First-principles data

Calculations on the reaction CH3CHCH* → CH3CCH* + H* on Mo(110) with rev-vdW-DF2 (remark: not checked against measurements) yield an energy change of the surface reaction, each species adsorbed on its own of -1.19 eV.
Calculations on NH2/NH3-terminated AlN(0001) (3:1, one ligand on every top Al) after HF adsorption at 1.0 nm⁻² (1.00 nm² supercell) with r2SCAN+rVV10 (remark: from a provisional projection; the polar slab has an unscreened field) yield a mean H-N ICOHP for added H bonded to 1 N of -9.03 eV and an ICOBI_avg (H–N) for added H with 1 H–N bonds of 0.81.
With LAK on r2SCAN geometries, we obtain for an O atom (bonded to 2 In, 1 Ga and 1 Zn; 3.12 Å from the defect) at an O vacancy holding one H (charge +1; as H on metal; the missing O was bonded to 2 In and 1 Ga; nearest metals Ga at 1.9 Å, In at 2.0 Å, In at 2.4 Å, Ga at 3.3 Å and Zn at 3.4 Å) in amorphous InGaZnO4 (cooled at 3 K/ps) (remark: such values missed their lab check; a learned potential made the glass) a ¹⁷O quadrupolar coupling constant C_Q of 2.00 MHz.
With r2SCAN+rVV10, we obtain for isopropoxodimethylaluminium adsorbed on amorphous SiO2 with 4.1 OH per nm² (1.45 nm² cell) (remark: not checked against measurements; one patch of a glass that a learned potential made; the reference surface relaxed to a lower form; the slab has a lower form) a molecular adsorption energy, E(surface + molecule) − E(surface) − E(molecule) of -1.82 eV.
Calculations on P_Si–H_i in sinoite (Si2N2O) (charge 0, C1 symmetry, local vibrational mode: the 3rd highest of 4, a bend or wag of H across its bond to P) with PBEsol at r2SCAN's lattice (remark: may lie within the host's longitudinal optical band) yield a harmonic wavenumber ν̃ of 1216 cm⁻¹.
With HSE06 on r2SCAN+rVV10 geometries, we obtain for a (111)-stacked superlattice of perovskite-structured SrTiO3 and SrHfO3 (repeating sequence of 2 then 2 cation planes, unstressed cell) (remark: not checked against measurements) an E − 0.5 E(perovskite SrTiO3) − 0.5 E(perovskite SrHfO3) of 82.5 meV per formula unit.
Calculations on Ca2SnGe2 in P4/mbm (r2SCAN structure) with r2SCAN + spin-orbit coupling + Boltzmann transport with a constant mean free path (remark: the same calculation in r2SCAN missed its lab check) yield a low-field Hall coefficient R0 for H ∥ a at T = 295 K of -0.740 ×10⁻¹⁰ m³/C, an ordinary Hall resistivity per unit field ρH/B at 295 K for weak B along c (negative for electron-like conduction) of 7.26 ×10⁻¹⁰ m³/C and an ordinary ⟨RH⟩ (295 K, B → 0, orientation average) of 1.93 ×10⁻¹⁰ m³/C.
With ωB97M-V/C-PCM//B3LYP-D4, we obtain for aqueous Si–Si hydrolysis of the silicon model cluster Si(SiH3)(OH)F–SiH3 (+3 explicit H2O, pure H2O, associative) (remark: this method missed its lab check) a free energy of the pre-reaction complex with respect to the isolated reactants at 25 °C of 16.5 kJ/mol, a Gibbs activation energy ΔG‡ of TS1 measured from the separate reactants (2 H transfers with formation of the Si-O bond, 25 °C) of 68.6 kJ/mol, a Gibbs free energy change for forming the intermediate adduct from the separated reactants at 25 °C of 67.6 kJ/mol, a second transition-state free energy at 25 °C for silicon–silicon bond cleavage with 3 hydrogen transfers, referenced to infinitely separated reactants of 90.5 kJ/mol and a G_rel of the product complex (25 °C, reference: infinitely separated reactants) of -108.4 kJ/mol.